According to HSE, Mo5 V3 in P4/mmm (-1.5% biaxial strain in the (001) plane) has a theoretical bandgap of 0.0 eV.

According to r²SCAN, In1 Ti3 in I4/mmm (-1% uniaxial strain along [001]) has a theoretical bandgap of 0.0 eV.

According to r²SCAN+D4, Br1 Na1 O2 Sr2 in R3̄m has a theoretical bandgap of 2.5 eV.

At the HSE level, Al2TeSe4 in I4/m shows a theoretical bandgap of 2.2 eV.